Compound  Case  Method  Remark  Result
rutile GeO$_{2}$ (P42/mnm) doped with Cl on 2.08% of the O sites (1.5×10²¹ cm⁻³)  periodic dopants in the neutral charge state, lattice vectors of the r2SCAN-relaxed undoped host, spin-orbit effects omitted  HSE06 on r2SCAN geometries  this method missed its lab check  E$_{F}$ − E$_{VBM}$ 4.888 eV; shift of the absorption edge to higher energy 1.408 eV; electron optical effective mass 0.458 m_e; unscreened free-carrier plasma energy 2.12 eV
H abstraction from one dmpd ligand, Ru(dmpd)2* → Ru(CH$_{3}$C(CH)CHC(CH$_{2}$)CH$_{3}$)(dmpd)* + H*, on CO-covered Ru(10$\bar{1}$5) (5.9 nm⁻²)  1.69 nm² cell, dmpd: 2,4-dimethylpentadienyl  rev-vdW-DF2  -  C-H bond length in the transition state (breaking bond) 1.43 angstrom; absolute value of the transition-state imaginary frequency, frozen slab 496 cm-1; net charge on the adsorbate at the saddle point (Bader partitioning) -0.23 e; ZPE correction to the forward barrier -0.07 eV